the reaction Ru(C2H5)Cp(CO)2* → Ru(CH3CH)Cp(CO)2* + H* on Ru(0001) precovered with 1.9 (Cp) per nm² (surface cell area 1.59 nm²) was studied in r²SCAN+rVV10//rev-vdW-DF2 (remark: the same calculation in rev-vdW-DF2 missed its lab check on clean surfaces' barriers), where its energy barrier for the surface reaction from the adsorbed initial state equals 0.54 eV, its E_TS relative to the gas-phase reactant equals -2.77 eV and its transition-state energy relative to that on the clean surface, both referenced to the gas phase equals 0.29 eV.
the reaction CH2CHCHC* → CHCHCHC* + H* on Ru/Si-terminated CsCl-type RuSi(110) was studied in optB88-vdW//rev-vdW-DF2 (remark: the same calculation in rev-vdW-DF2 missed its lab check), where its energy barrier for the surface reaction from the adsorbed initial state equals 1.01 eV.
the reaction CH2CHC* → CHCHC* + H* on Si-terminated tetragonal MoSi2(112) was studied in optB88-vdW//rev-vdW-DF2 (remark: the same calculation in rev-vdW-DF2 missed its lab check), where its energy barrier for the surface reaction from the adsorbed initial state equals 1.55 eV.
the reaction SiH2OC(CH3)(CHC(CH3)(O))* → SiHOC(CH3)(CHC(CH3)(O))* + H* on Co/Si-terminated CoSi(100) was studied in r²SCAN+rVV10//rev-vdW-DF2 (remark: the same calculation in rev-vdW-DF2 missed its lab check; the slab's lower magnetic state isn't used; the top lies below the separated reactants or products), where its energy barrier for the surface reaction from the adsorbed initial state equals 0.32 eV.
Within r²SCAN+rVV10//rev-vdW-DF2, the reaction Mo((CH3)3CN)2(CH3)Cl* → Mo((CH3)3CN)2Cl* + CH3* on Mo(110) (remark: the same calculation in rev-vdW-DF2 missed its lab check; a ligand is bound by another atom than usual; further bonds break past the saddle) is found to have an energy barrier for the surface reaction from the adsorbed initial state of 0.21 eV.
CH₃CH(ads) → CH₂CH(ads) + H(ads) on Si-terminated CoSi₂(111) was studied in rev-vdW-DF2 (remark: this method missed its lab check), where its energy barrier for the surface reaction from the adsorbed initial state equals 1.08 eV.
the reaction Rh(cod)(Cp)* → Rh(cod)* + (Cp)* on Rh(111) precovered with 10.2 H per nm² (1.57 nm² cell, cod: 1,5-cyclooctadiene) was studied in optB88-vdW//rev-vdW-DF2 (remark: the same calculation in rev-vdW-DF2 missed its lab check on clean surfaces' barriers; the saddle is mainly another motion than the bond's breaking), where its energy barrier for the surface reaction from the adsorbed initial state equals 0.68 eV.
the reaction NH* → H* + N* on Si-terminated PtSi(011) (axes b < a < c) was studied in rev-vdW-DF2 (remark: this method missed its lab check; the surface itself rearranges), where its energy barrier for the surface reaction from the adsorbed initial state equals 1.82 eV.
Within rev-vdW-DF2, the reaction CH3CH(CH3)NC(CH3)NC(CH2)CH2* → CH3CH(CH2)NC(CH3)NC(CH2)CH2* + H* on Cu(111) (remark: this method missed its lab check) is found to have an energy barrier for the surface reaction from the adsorbed initial state of 1.42 eV.
the reaction Ir(chd)* → Ir(cyclo[CH2CHCHCHCHCH])* + H* on Ir(211) (chd: 1,3-cyclohexadiene) was studied in r²SCAN+rVV10//rev-vdW-DF2 (remark: the same calculation in rev-vdW-DF2 missed its lab check; the barrier may be far too high, as the path may not begin at the reactant's lowest pose), where its energy barrier for the surface reaction from the adsorbed initial state equals 0.67 eV.
Within optB88-vdW//rev-vdW-DF2, the reaction Al(CH3)2Cl* → Al(CH3)Cl* + CH3* on Al/Rh-terminated RhAl(110) (remark: the same calculation in rev-vdW-DF2 missed its lab check) is found to have an energy barrier for the surface reaction from the adsorbed initial state of 0.01 eV and an E_TS relative to the gas-phase reactant of -1.56 eV.
the reaction Co(acac)3* → Co(acac)2* + acac* on Al/Co-terminated CoAl(110) (acac: acetylacetonate) was studied in optB88-vdW//rev-vdW-DF2 (remark: the same calculation in rev-vdW-DF2 missed its lab check; DFT didn't follow the whole path), where its energy barrier for the surface reaction from the adsorbed initial state equals 0.32 eV and its E_TS relative to the gas-phase reactant equals -1.89 eV.
the reaction cyclo[CCCHCHCH]* → CCHCHCHC* on Al-terminated Al3Ta(110) was studied in optB88-vdW//rev-vdW-DF2 (remark: the same calculation in rev-vdW-DF2 missed its lab check), where its energy barrier for the surface reaction from the adsorbed initial state equals 0.73 eV.
the Mo(NH₂)Cl₅(ad) → Mo(HCl)(NH)Cl₄(ad) step on the Mo/N termination of β-Mo₂N(001) was studied in r²SCAN+rVV10//rev-vdW-DF2 (remark: the same calculation in rev-vdW-DF2 missed its lab check; may include the slab's own magnetism; only an estimate, as no saddle converged; further bonds break past the saddle), where its energy barrier for the surface reaction from the adsorbed initial state equals 1.55 eV.
breakdown of CH₃CH(CH₃)NC(CH₃)NC(CH)CH₃ already adsorbed on Al/Ni-terminated NiAl(110) into CH₃CH(CH₃)NCCH₃* and CH₃C(CH)N* was studied in optB88-vdW//rev-vdW-DF2 (remark: the same calculation in rev-vdW-DF2 missed its lab check), where its energy barrier for the surface reaction from the adsorbed initial state equals 1.04 eV.
the reaction SiH3CH3* → CH3* + SiH3* on Ni/Si-terminated NiSi(111) was studied in rev-vdW-DF2 (remark: this method missed its lab check), where its energy barrier for the surface reaction from the adsorbed initial state equals 1.31 eV and its E_TS relative to the gas-phase reactant equals 0.93 eV.